Crystal & Theory & Remark & Distance to the nearest S atom (at the easiest hop's saddle) [Å] & Height above the clean surface's outermost atom (at the easiest hop's saddle) [Å] & Bader charge (at the easiest hop's saddle) [e] & Magnitude of its Hirshfeld spin moment (at the easiest hop's saddle) [μB] \\
\hline
Y on 1L 1T-SnS2 (one adsorbed atom) & r2SCAN+rVV10 & may depend on the cell and k-mesh & 2.49 & 0.97 & 1.87 & 0.01 \\
Pd on 1L 1T-PtS2 (one adsorbed atom) & r2SCAN+rVV10 & - & 2.31 & 1.50 & 0.23 & 0.00 \\